First-principles data

r²SCAN+rVV10 gives Al8O7Cl8 in P2_1/m, No. 11 a shear modulus G of 35 GPa and a Young's modulus of 85 GPa.

r²SCAN predicts that MgZr12TlC6Te4 in P-6, No. 174 has a calculated bandgap energy of 0.0 eV.

r²SCAN+rVV10 predicts that a (001) slab of RbNaNi2Ir2AlSi3 in P4mm, No. 99 (no spin) has a surface energy σ of 0.2 J/m2.

GGA-PBEsol predicts that double perovskite Sr2YNbO6 has a shear modulus G of 75 GPa and a Young's modulus of 192 GPa.

HSE predicts that Cs3Ga13As10 in R-3, No. 148 has a calculated min. direct gap of 1.19 eV.

r²SCAN gives Mg2Zr5N8 in F222, No. 22 a total magnetic moment per atom of 0.0 μB per atom.

r²SCAN gives SrCaAlTaO6 in F-43m, No. 216 a calculated min. direct gap of 4.16 eV.

r²SCAN predicts that Co2Ga4O9 in C2/m, No. 12 has an area-averaged γ of the equilibrium crystal shape (ECS) of 0.92 J/m2, a surface area fraction of the dominant form on the equilibrium crystal shape of 50 %, a flatness of the Wulff polyhedron of 1.97, an elongation of the Wulff shape of 1.04, a Wulff shape sphericity Ψ of 0.76 and a 5 nm particle formation energy of -1.702 eV atom⁻¹.